Calculations on holes in Ni2In-type CaH2 in P63/mmc with HSE06 + SOC yield a Seebeck coefficient S at T = 600 K and doping concentration 1e+18 cm⁻³ of 476 μV/K, a Seebeck coefficient S at T = 600 K and doping concentration 1e+19 cm⁻³ of 280 μV/K and a Seebeck coefficient S at T = 600 K and doping concentration 1e+20 cm⁻³ of 106 μV/K.

With DFT-r2SCAN, we obtain for Y$_{6}$PtO$_{12}$ in No. 148 (at 300 K) a phonon frequency below which 50% of the heat is carried for a grain size of 100 nm of 73 cm-1 and a phonon frequency below which 90% of the heat is carried for a grain size of 100 nm of 223 cm-1.

Calculations on WMoSe2S2 in P3m1 (at 300 K) with r2SCAN+rVV10 yield a v$_{median}$ of heat carriers along the axis of largest κ of 2.5 km/s and a median lifetime of phonons carrying heat along the best-conducting direction of 45 ps.

With r2SCAN+rVV10, we obtain for MgMnGa$_{4}$Se$_{8}$ in No. 5 (at 600 K) a frequency at 50% cumulative lattice thermal conductivity of 35 cm-1 and a frequency at 90% cumulative lattice thermal conductivity of 71 cm-1.